PBE run on Ho2Fe17C3 (R-3m, No. 166) finished: lattice constant a = 8.593 Å, lattice constant c = 12.49 Å
GFN1-xTB (tight binding) run on TaTi3S8 (P-3m1, No. 164) (remark: doubtful: it relaxed to a cell whose proportions differ from the given one's by over 8%) finished: lowest optical phonon at the zone centre (negative if imaginary) = 18.67 cm⁻¹
LAK run on BaMgTe2O7 (Ama2, No. 40), +3% uniaxial strain parallel to [100] (remark: doubtful) finished: hole mass (harmonic mean over directions) = 2.168 m_e
PW91 run on CuPt-ordered GaSb0.5As0.5 (R3m, No. 160) finished: density of states within about 0.2 eV of the Fermi level = 0.034 states/eV per atom